Within r2SCAN+rVV10, NiSeCl (Pmmn, #59) is found to have a d ln μ/d ln V of the magnetic moment μ of 0.69 and a bulk modulus under hydrostatic loading of 31.1 GPa. HfZr3Al8 (P3m1) was studied in r²SCAN, where its number of 5d electrons per hafnium atom in filled states equals 3.2, its mean energy of the filled hafnium 5d states measured from the Fermi level equals -1.87 eV, its number of 4d electrons per zirconium atom in filled states equals 3.2, its mean energy of the filled zirconium 4d states measured from the Fermi level equals -1.74 eV, its number of 3p electrons per aluminum atom in filled states equals 2.3 and its mean energy of the filled aluminum 3p states measured from the Fermi level equals -3.76 eV. CsRu(SO₄)₂ (R3̄, #148) was studied in r²SCAN, where its electron effective mass equals 40.00 m_0. BaSr₃Ca₁₂ (P4/mmm, #123) was studied in r²SCAN, where its Bader volume averaged over Ba sites equals 42.7 Å^3, its Bader volume averaged over Sr sites equals 32.2 Å^3 and its Bader volume averaged over Ca sites equals 50.9 Å^3. Within r2SCAN with spin–orbit coupling, c-Na₃PS₄ is found to have an energy separation between the VBM and the split-off band of 0.046 eV, a spin splitting of the valence band of 0.00 meV and a conduction-band spin splitting Δ_c of 0.00 meV. CrNiRh6 (P4/mmm) was studied in r²SCAN, where its CIELAB lightness L* equals 89, its color coordinate a* equals 1, its b* coordinate in CIELAB colour space equals 2 and its C*_ab equals 3. C₁₂H₁₂FeN₁₀O₂ (P2₁/c, #14) was studied in HSE, where its theoretical minimum direct band gap equals 2.94 eV and its theoretical SOC-corrected band gap equals 2.93 eV. Y₂PtSn (P2₁/m, #11) was studied in r²SCAN, where its cell volume per atom equals 25.1 Å³ per atom.